Simulation summary

compound; case; method; remark; Hf 4f7/2 chemical shift referenced to the substrate's own Hf 4f7/2 line [eV]
amorphous HfO2 with 6.7 OH per nm²; "surface Hf atom (bonded to 6 O, and to N of the adsorbate; 3.2 Å below the adsorbate-free surface's top heavy atom) beside intact adsorbed HNEt2, coverage 0.84 per nm²"; HSE06 ΔSCF on r2SCAN+rVV10 geometries; "its lab check passed, but had no case like this; one small patch, and a learned potential made the glass; less sure for a transition metal in a compound"; 0.23